We ran r²SCAN on cubic Nb$_{3}$ZrSi$_{4}$ [No. 221] (without spin polarization) and found that its calculated band gap is 0.00 eV.
We ran HSE06 on tetragonal NiLi$_{2}$OF$_{2}$ [No. 139] and found that its calculated band gap is 4.66 eV.
We ran HSE06 on Pr2Mo3O12 [C2/c] (remark: 4f levels left out) and found that its calculated band gap is 5.01 eV.
When Chevrel-phase Mo$_{6}$YSe$_{8}$ is calculated with r²SCAN, the calculated band gap is 0.00 eV. Measurements on Mo6YSe8 (R-3) find a band gap of 0 eV (a metal, no gap).
When monoclinic ZnAg$_{2}$SiS$_{4}$ [No. 7] is calculated with DD-r2SCANH with spin-orbit coupling, the calculated band gap is 3.41 eV. As measured, ZnAg2SiS4 (Pc) has a band gap of 3.28 eV (monoclinic, direct).
When rhombohedral FeMnBiSrO$_{6}$ [No. 146] is calculated with r2SCAN+U+rVV10, the calculated band gap is 1.57 eV.
When monoclinic Mo$_{11}$Hf$_{6}$PtO$_{48}$ [No. 8] is calculated with r2SCAN+rVV10, the calculated band gap is 1.61 eV.
We ran HSE06 on monetite (CaHPO$_{4}$) [No. 1] and found that its calculated band gap is 7.38 eV.